Simulation summary

According to r2SCAN+SOC, substitutional niobium on the scandium site in Sc$_{2}$C (discandium carbide) (P$\bar{3}$m1) (1 of 18 replaced) has an electronic density of states near the Fermi level (within about 0.4 eV) of 0.772 states/eV per atom.
At the PBEsol level, Ti$_{17}$MoSi$_{6}$C$_{6}$ (Amm2) shows an electronic density of states near the Fermi level (within about 0.4 eV) of 0.578 states/eV per atom.